Simulation summary

According to HSE06+D3, LiYBr₄ (space group No. 10) has a mean atomic volume of 30.4 A^3/atom.